An O atom (neighbours Ga at 1.86 Å (which has 4 O), Zn at 1.95 Å (4 O), In at 2.09 Å (4 O)) in a-InGaZnO₄ (cooling rate 270 K/ps) (defect-free, melt-quenched sample 2) was studied in LAK ΔSCF on r²SCAN geometries (remark: not checked against measurements; a learned potential made the glass), where its ΔE_B(O 1s) with respect to the pristine-film O average equals 0.58 eV.